Computed values

PBE+D3(BJ) gives ordered GaTe₀.₇₅S₀.₂₅ (P3m1, trigonal) (-2% isotropic strain within the (0001) plane) an a-axis length of 3.895 Å, a c-axis lattice parameter of 16.45 Å, a D_calc of 5.333 g/cc, an average nearest-neighbor distance ⟨dNN⟩ of 2.508 Å, a minimum first-shell distance around Te of 2.628 Å and a longest center-to-vertex distance in the Te coordination polyhedron of 2.634 Å.